DFT results

* TaMoN2 (P-6m2): optB88-vdW volume 10.6 Å³/atom
* cubic strontium hafnium lead oxide (SrHfPb₂O₆) (F4̄3m): HSE06 volume 14.5 Å³/atom
* trigonal Co6 Ge2 Ni1 Si2 (P3m1): r²SCAN volume 11.6 Å³/atom
* rhombohedral lithium ruthenium lead oxide (LiRuPb₂O₆) (R3): r²SCAN volume 12.4 Å³/atom